Relaxed structures from a DFT study of B on Si's site at the Si core of the 90° Shockley partial in SiC (F-43m)

They can include metastable forms and reference structures, such as a clean host or a free molecule. Learned potentials proposed many of the starting structures, and made any amorphous part.

The defect in the dipole's cell (BC288Si287, charge +2, net moment 1 μB), relaxed in r2SCAN:
576
Lattice="15.0888 -15.1411 0.0158 16.9147 15.1411 -0.0209 0 0 12.3218" pbc="T T T"
C 15.703 -12.921 0.018
Si 17.439 -12.262 0.019
C 12.053 -10.42 0.014
C 17.385 -10.384 0.014
Si 13.832 -9.781 0.013
Si 19.134 -9.726 0.008
C 8.446 -7.883 0.019
C 13.824 -7.887 0.006
C 20.929 -5.376 0.002
Si 22.703 -4.784 0.018
Si 6.662 -4.647 0.012
C 22.757 -2.9 0.019
C 27.853 -2.922 0.007
C 6.672 -2.695 0.01
Si 2.899 -2.177 0.022
C 2.625 -0.29 0.05
Si 0.808 0.332 0.014
C 5.784 2.202 0.009
C 27.266 2.154 0.007
Si 29.041 2.825 -0.002
C 12.825 4.721 -0.005
C 18.146 4.74 -0.004
C 23.545 4.685 0.029
Si 25.349 5.327 0.006
Si 14.606 5.36 -0.005
Si 19.949 5.366 0.002
C 9.33 7.222 -0.005
C 14.627 7.241 0.001
C 19.978 7.273 0.002
Si 11.098 7.841 0.014
Si 16.399 7.886 -0.003
Si 21.773 7.912 0.008
C 11.083 9.704 0.044
C 16.374 9.775 -0.004
C 21.776 9.839 0
Si 12.831 10.35 0.003
Si 18.142 10.418 -0.005
C 18.054 12.309 -0.009
Si 14.479 12.905 -0.015
B 5.635 0.603 0.059
Si 23.539 2.757 0.064
Si 24.528 -2.325 0.168
C 25.059 -0.502 0.606
C 26.595 -0.497 1.318
C 20.016 -10.348 1.541
C 16.49 -7.88 1.547
C 21.772 -7.877 1.537
Si 12.932 -7.264 1.548
Si 23.543 -7.293 1.546
Si 18.258 -7.242 1.545
C 12.973 -5.362 1.542
C 18.293 -5.364 1.539
Si 9.393 -4.703 1.528
Si 14.778 -4.736 1.539
Si 20.069 -4.747 1.541
C 20.151 -2.865 1.532
C 9.464 -2.795 1.499
C 14.881 -2.842 1.534
Si 21.927 -2.27 1.548
Si 11.333 -2.196 1.518
Si 16.697 -2.206 1.528
Si 5.69 -2.077 1.532
C 22.169 -0.38 1.483
C 11.591 -0.305 1.495
C 16.919 -0.319 1.511
C 5.503 -0.154 1.487
Si 13.417 0.324 1.508
Si 18.752 0.314 1.489
Si 30.177 0.311 1.518
Si 8.335 0.494 1.459
C 13.598 2.206 1.522
C 18.946 2.202 1.52
C 8.351 2.3 1.516
Si 15.397 2.845 1.524
Si 20.787 2.808 1.528
Si 4.951 2.938 1.541
Si 10.15 2.892 1.521
C 10.184 4.746 1.529
C 15.477 4.731 1.533
C 20.84 4.715 1.54
C 26.241 4.663 1.541
Si 6.679 5.414 1.514
Si 11.964 5.357 1.535
Si 17.266 5.371 1.534
C 11.978 7.222 1.55
C 17.293 7.265 1.537
Si 13.743 7.864 1.542
Si 19.08 7.904 1.539
C 13.718 9.741 1.546
C 19.066 9.808 1.536
Si 15.47 10.393 1.536
Si 20.853 10.461 1.537
C 15.384 12.28 1.526
Si 17.124 12.933 1.529
C 16.9 14.825 1.53
C 13.052 -12.938 1.552
Si 14.807 -12.292 1.559
C 14.735 -10.405 1.554
Si 11.13 -9.813 1.555
Si 16.497 -9.763 1.555
C 11.134 -7.897 1.55
Si 7.548 -7.233 1.56
C 23.545 -5.448 1.554
C 7.568 -5.292 1.553
Si 25.296 -4.841 1.621
C 3.887 -2.763 1.553
Si 26.972 -2.333 1.554
Si 3.461 0.398 1.561
C 3.238 2.258 1.55
Si 26.266 2.723 1.553
Si 22.651 5.332 1.566
C 22.671 7.261 1.55
C 25.269 -2.999 1.712
C 24.379 2.107 1.655
Si 23.919 0.232 1.866
Si 8.601 -2.153 3.044
C 9.041 -0.298 2.97
C 19.538 -0.332 3.046
C 29.287 -0.339 3.017
Si 10.819 0.349 3.046
Si 21.336 0.271 3.012
Si 27.405 0.262 2.965
C 15.712 -12.922 3.1
Si 17.448 -12.269 3.113
C 12.05 -10.428 3.093
C 17.388 -10.392 3.098
Si 13.831 -9.786 3.093
Si 19.137 -9.743 3.094
C 8.444 -7.886 3.099
C 13.825 -7.892 3.087
C 19.129 -7.878 3.086
Si 10.243 -7.252 3.091
Si 15.607 -7.256 3.086
Si 20.892 -7.264 3.081
C 15.649 -5.367 3.079
C 20.906 -5.411 3.081
C 10.273 -5.329 3.084
Si 22.673 -4.843 3.087
Si 12.091 -4.724 3.082
Si 17.435 -4.733 3.078
Si 6.66 -4.638 3.093
C 22.68 -3.018 3.084
C 27.858 -2.906 3.101
C 12.175 -2.817 3.081
C 17.536 -2.846 3.07
C 6.666 -2.647 3.091
Si 2.902 -2.187 3.09
Si 14.023 -2.207 3.073
Si 19.327 -2.221 3.069
C 2.673 -0.293 3.096
C 14.234 -0.317 3.062
Si 0.834 0.333 3.078
Si 16.075 0.324 3.056
C 10.979 2.224 3.054
C 16.257 2.209 3.061
C 21.649 2.159 3.091
C 27.242 2.16 3.067
C 5.79 2.391 3.099
Si 18.071 2.843 3.062
Si 29.03 2.814 3.066
Si 12.764 2.852 3.061
Si 7.531 2.996 3.067
C 12.829 4.726 3.074
C 18.147 4.737 3.071
C 23.541 4.683 3.128
C 7.562 4.826 3.057
Si 25.349 5.323 3.088
Si 9.331 5.399 3.07
Si 14.608 5.362 3.073
Si 19.95 5.362 3.079
C 9.337 7.247 3.076
C 14.627 7.242 3.08
C 19.978 7.271 3.079
Si 11.107 7.844 3.096
Si 16.399 7.886 3.077
Si 21.774 7.909 3.085
C 11.096 9.694 3.125
C 16.373 9.775 3.075
C 21.775 9.841 3.078
Si 12.833 10.356 3.091
Si 18.14 10.415 3.074
C 18.056 12.308 3.066
Si 14.475 12.915 3.058
Si 6.005 0.562 3.208
Si 23.528 2.757 3.184
Si 24.362 -2.348 3.264
C 23.845 -0.513 3.728
Si 8.095 0.539 4.314
C 22.302 -0.5 4.398
C 26.739 -0.383 4.55
C 13.039 -12.942 4.628
Si 14.804 -12.3 4.638
C 14.733 -10.411 4.634
C 20.02 -10.346 4.647
Si 11.149 -9.792 4.634
Si 16.496 -9.768 4.637
C 11.144 -7.886 4.628
C 16.488 -7.884 4.628
C 21.775 -7.867 4.625
Si 12.938 -7.259 4.625
Si 23.547 -7.279 4.634
Si 7.544 -7.237 4.639
Si 18.256 -7.247 4.626
C 12.979 -5.36 4.617
C 18.29 -5.371 4.62
C 23.549 -5.428 4.64
C 7.555 -5.297 4.636
Si 20.063 -4.761 4.619
Si 9.374 -4.689 4.629
Si 14.781 -4.735 4.616
C 20.138 -2.889 4.613
C 3.831 -2.82 4.63
C 9.415 -2.754 4.63
C 14.886 -2.842 4.608
Si 21.91 -2.326 4.606
Si 26.968 -2.274 4.631
Si 11.301 -2.184 4.633
Si 16.699 -2.205 4.608
Si 5.598 -2.146 4.634
C 11.55 -0.287 4.639
C 16.911 -0.317 4.597
Si 13.432 0.339 4.612
Si 18.729 0.318 4.588
Si 30.162 0.308 4.575
C 3.247 2.239 4.641
C 13.61 2.216 4.604
C 18.932 2.207 4.607
C 8.417 2.34 4.572
Si 15.41 2.849 4.604
Si 20.766 2.822 4.615
Si 26.336 2.803 4.639
Si 10.173 2.915 4.588
C 15.48 4.733 4.612
C 20.832 4.723 4.623
C 26.276 4.709 4.624
C 10.205 4.768 4.604
Si 22.642 5.341 4.648
Si 6.684 5.424 4.609
Si 11.976 5.373 4.617
Si 17.268 5.368 4.613
C 11.986 7.233 4.633
C 17.289 7.258 4.617
C 22.664 7.263 4.631
Si 13.75 7.868 4.622
Si 19.072 7.891 4.619
C 13.725 9.741 4.625
C 19.049 9.787 4.615
Si 15.473 10.398 4.615
Si 20.827 10.427 4.618
C 15.387 12.288 4.603
Si 17.129 12.934 4.606
C 16.914 14.826 4.593
Si 25.307 -4.826 4.68
C 25.285 -2.975 4.737
C 5.21 -0.271 4.692
Si 3.438 0.354 4.669
C 24.553 2.141 4.741
Si 4.954 2.938 4.65
Si 24.99 0.258 4.953
C 7.892 -0.281 6.013
Si 21.509 0.262 6.041
C 12.198 -2.834 6.143
C 17.54 -2.841 6.149
Si 8.348 -2.165 6.113
Si 14.037 -2.208 6.146
Si 19.339 -2.217 6.144
C 14.272 -0.318 6.135
C 19.622 -0.334 6.091
C 29.374 -0.341 6.131
Si 16.084 0.325 6.134
Si 27.573 0.261 6.083
C 16.259 2.211 6.146
C 21.68 2.161 6.133
C 11.033 2.328 6.142
Si 18.07 2.846 6.146
Si 12.813 2.897 6.147
Si 7.571 2.959 6.123
C 7.57 4.802 6.139
Si 9.338 5.396 6.146
Si 14.484 12.907 6.146
C 15.709 -12.925 6.181
Si 17.449 -12.275 6.191
C 12.054 -10.423 6.175
C 17.39 -10.392 6.178
Si 13.833 -9.784 6.174
Si 19.137 -9.729 6.178
C 8.443 -7.881 6.18
C 13.826 -7.889 6.166
C 19.135 -7.861 6.169
Si 10.244 -7.255 6.167
Si 15.608 -7.254 6.166
Si 20.903 -7.242 6.165
C 15.65 -5.364 6.158
C 20.929 -5.374 6.164
C 10.279 -5.34 6.154
Si 22.704 -4.782 6.179
Si 6.61 -4.694 6.178
Si 12.098 -4.732 6.154
Si 17.436 -4.731 6.158
C 22.758 -2.898 6.18
C 27.857 -2.918 6.168
C 6.545 -2.789 6.177
Si 2.894 -2.192 6.184
C 2.647 -0.302 6.212
Si 0.825 0.327 6.177
Si 6.051 0.389 6.228
Si 10.963 0.5 6.212
C 27.267 2.154 6.168
C 5.866 2.268 6.169
Si 23.539 2.756 6.224
Si 29.042 2.823 6.159
C 18.144 4.736 6.156
C 23.544 4.684 6.189
C 12.851 4.756 6.157
Si 25.348 5.327 6.167
Si 14.623 5.377 6.156
Si 19.945 5.358 6.163
C 9.34 7.244 6.155
C 14.634 7.253 6.162
C 19.967 7.259 6.162
Si 11.106 7.854 6.176
Si 16.403 7.889 6.158
Si 21.758 7.89 6.169
C 11.088 9.714 6.205
C 16.372 9.777 6.157
C 21.741 9.798 6.162
Si 12.836 10.355 6.164
Si 18.138 10.412 6.157
C 18.05 12.304 6.152
Si 24.529 -2.324 6.329
C 25.061 -0.5 6.768
Si 8.727 0.53 7.438
C 26.596 -0.496 7.478
C 9.422 -2.746 7.618
C 22.168 -0.379 7.644
Si 18.756 0.315 7.648
C 13.053 -12.939 7.713
Si 14.809 -12.295 7.719
C 14.736 -10.407 7.714
C 20.026 -10.362 7.706
Si 11.13 -9.815 7.714
Si 16.498 -9.765 7.714
C 11.135 -7.9 7.707
C 16.49 -7.881 7.707
C 21.774 -7.874 7.701
Si 12.933 -7.266 7.705
Si 23.546 -7.288 7.709
Si 7.545 -7.234 7.724
Si 18.258 -7.242 7.707
C 12.977 -5.365 7.695
C 18.294 -5.363 7.7
C 23.546 -5.444 7.716
C 7.556 -5.291 7.715
Si 9.377 -4.683 7.674
Si 14.78 -4.736 7.696
Si 20.069 -4.747 7.703
C 20.151 -2.864 7.694
C 3.848 -2.803 7.728
C 14.887 -2.841 7.688
Si 21.927 -2.27 7.709
Si 26.973 -2.331 7.715
Si 11.332 -2.185 7.664
Si 16.702 -2.204 7.686
C 11.698 -0.306 7.692
C 16.926 -0.317 7.669
Si 13.49 0.337 7.683
Si 30.184 0.311 7.679
C 3.26 2.237 7.712
C 13.624 2.218 7.687
C 18.947 2.203 7.681
C 8.429 2.327 7.65
Si 26.266 2.723 7.714
Si 20.787 2.808 7.69
Si 4.974 2.913 7.705
Si 10.19 2.949 7.692
Si 15.415 2.854 7.69
C 15.485 4.737 7.696
C 20.84 4.714 7.702
C 26.241 4.663 7.701
C 10.21 4.789 7.694
Si 22.65 5.33 7.729
Si 6.686 5.417 7.678
Si 11.983 5.381 7.7
Si 17.27 5.372 7.697
C 11.988 7.24 7.712
C 17.291 7.262 7.699
C 22.668 7.257 7.713
Si 13.75 7.874 7.705
Si 19.074 7.896 7.701
C 13.722 9.749 7.708
C 19.053 9.794 7.7
Si 15.473 10.397 7.698
Si 20.833 10.436 7.702
C 15.387 12.282 7.689
Si 17.127 12.932 7.693
C 16.911 14.823 7.692
Si 25.297 -4.838 7.783
Si 5.63 -2.138 7.753
C 5.372 -0.244 7.838
Si 3.496 0.358 7.752
C 24.379 2.108 7.816
C 25.27 -2.996 7.874
Si 23.919 0.232 8.027
C 9.105 -0.278 9.076
Si 27.405 0.262 9.126
Si 19.137 -9.748 9.249
C 13.825 -7.891 9.246
C 19.129 -7.881 9.246
Si 10.244 -7.251 9.242
Si 15.606 -7.255 9.245
Si 20.892 -7.266 9.243
C 15.648 -5.365 9.238
C 20.905 -5.412 9.244
C 10.275 -5.328 9.223
Si 22.673 -4.844 9.25
Si 12.096 -4.729 9.23
Si 17.434 -4.731 9.238
C 22.679 -3.019 9.246
C 12.188 -2.827 9.217
C 17.535 -2.844 9.231
Si 14.036 -2.206 9.225
Si 19.327 -2.219 9.231
Si 8.615 -2.124 9.195
C 14.275 -0.317 9.233
C 19.537 -0.331 9.209
C 29.288 -0.339 9.177
Si 0.837 0.33 9.249
Si 10.871 0.344 9.218
Si 16.096 0.325 9.223
Si 21.336 0.271 9.174
C 10.996 2.231 9.217
C 16.264 2.211 9.229
C 27.242 2.16 9.227
Si 18.075 2.845 9.227
Si 29.03 2.814 9.225
Si 12.775 2.856 9.229
Si 7.557 2.97 9.204
C 12.836 4.73 9.237
C 18.15 4.739 9.235
C 7.57 4.811 9.211
Si 25.349 5.324 9.249
Si 9.334 5.404 9.232
Si 14.612 5.364 9.237
Si 19.952 5.363 9.241
C 14.629 7.244 9.242
C 9.337 7.251 9.24
C 19.979 7.272 9.241
Si 16.4 7.886 9.24
Si 21.775 7.912 9.249
C 16.373 9.775 9.239
C 21.777 9.843 9.243
Si 18.139 10.414 9.239
C 18.053 12.306 9.236
Si 14.475 12.915 9.22
C 15.712 -12.924 9.259
Si 17.45 -12.274 9.263
C 12.049 -10.428 9.252
C 17.388 -10.394 9.254
Si 13.83 -9.786 9.251
C 8.445 -7.885 9.259
Si 6.664 -4.629 9.267
C 27.858 -2.905 9.263
C 6.67 -2.638 9.278
Si 2.898 -2.188 9.268
C 2.665 -0.296 9.281
C 21.649 2.16 9.253
C 5.823 2.352 9.259
Si 23.528 2.758 9.346
C 23.541 4.684 9.29
Si 11.108 7.847 9.259
C 11.096 9.696 9.287
Si 12.834 10.357 9.254
Si 24.361 -2.348 9.426
Si 6.041 0.518 9.48
C 23.844 -0.514 9.89
Si 8.187 0.508 10.489
C 22.301 -0.5 10.56
C 26.738 -0.384 10.71
Si 30.157 0.308 10.737
C 8.4 2.331 10.726
C 13.037 -12.941 10.788
Si 14.801 -12.298 10.795
C 14.731 -10.409 10.794
C 20.017 -10.354 10.8
Si 11.148 -9.791 10.793
Si 16.494 -9.766 10.792
C 11.144 -7.884 10.785
C 16.486 -7.882 10.787
C 21.774 -7.879 10.785
Si 12.937 -7.258 10.784
Si 23.544 -7.285 10.797
Si 7.549 -7.233 10.801
Si 18.255 -7.246 10.784
C 12.978 -5.36 10.774
C 18.288 -5.37 10.78
C 23.547 -5.432 10.803
C 7.572 -5.293 10.795
Si 20.062 -4.761 10.78
Si 25.305 -4.829 10.842
Si 9.395 -4.699 10.772
Si 14.78 -4.735 10.776
C 20.136 -2.889 10.775
C 3.862 -2.789 10.805
C 9.471 -2.788 10.751
C 14.886 -2.843 10.768
Si 21.909 -2.327 10.767
Si 26.966 -2.275 10.793
Si 11.339 -2.201 10.766
Si 16.699 -2.204 10.77
C 11.609 -0.313 10.775
C 16.916 -0.317 10.767
Si 13.437 0.325 10.775
Si 18.731 0.319 10.754
Si 3.437 0.369 10.843
C 3.236 2.248 10.794
C 13.604 2.206 10.77
C 18.934 2.209 10.771
Si 15.403 2.846 10.77
Si 20.767 2.824 10.778
Si 26.336 2.803 10.8
Si 4.95 2.928 10.794
Si 10.155 2.901 10.751
C 15.479 4.731 10.776
C 20.834 4.727 10.786
C 26.277 4.708 10.785
C 10.2 4.757 10.765
Si 22.644 5.345 10.811
Si 6.682 5.407 10.762
Si 11.969 5.364 10.779
Si 17.268 5.369 10.776
C 11.983 7.226 10.795
C 17.293 7.261 10.779
C 22.669 7.269 10.793
Si 13.746 7.864 10.784
Si 19.078 7.899 10.781
C 13.723 9.738 10.787
C 19.061 9.799 10.779
Si 15.471 10.396 10.777
Si 20.844 10.451 10.782
C 15.384 12.287 10.766
Si 17.124 12.934 10.77
C 16.901 14.827 10.756
C 25.283 -2.978 10.899
Si 5.637 -2.073 10.853
C 24.553 2.141 10.902
C 5.249 -0.179 11.032
Si 24.989 0.257 11.114
C 8.788 -0.251 12.177
Si 21.509 0.263 12.203
Si 27.57 0.26 12.244
C 19.133 -7.86 12.326
Si 10.247 -7.257 12.328
Si 15.607 -7.253 12.327
Si 20.902 -7.245 12.323
C 15.647 -5.363 12.32
C 10.285 -5.346 12.314
Si 12.101 -4.735 12.317
Si 17.434 -4.731 12.319
C 12.203 -2.838 12.307
C 17.538 -2.842 12.312
Si 8.561 -2.153 12.278
Si 14.037 -2.211 12.31
Si 19.337 -2.217 12.306
C 14.263 -0.323 12.307
C 19.623 -0.335 12.255
C 29.368 -0.342 12.293
Si 16.074 0.322 12.302
Si 10.769 0.365 12.276
C 10.957 2.23 12.298
C 16.255 2.209 12.31
C 21.681 2.161 12.294
Si 12.756 2.847 12.307
Si 18.067 2.847 12.309
Si 7.51 2.899 12.272
C 7.544 4.759 12.299
Si 9.318 5.367 12.304
